Computed values

formula & symmetry & case & theory & density of electronic states g(E) within roughly 0.2 eV on either side of the Fermi level [states/eV per atom] \\
\hline
(111)-oriented cubic SrTl3 surface & Pm-3m & 14.1 Å film & r2SCAN+SOC & 0.472 \\